{"compound": "Y2ScInN4", "space_group": "R-3m", "system": "Sn substituting for Sc, 1 in 4", "method": "GGA-PBE", "remark": "doubtful: it includes the strain energy of another functional's geometry", "substitution energy [eV]": 5.30}
{"compound": "GeSi3", "space_group": "Cmcm", "system": "P replacing Si (P_Si) (next to 1 Ge and 3 Si), sublattice concentration 1/24", "method": "GGA-PBE", "remark": "doubtful: it includes the strain energy of another functional's geometry", "substitution energy [eV]": 0.27}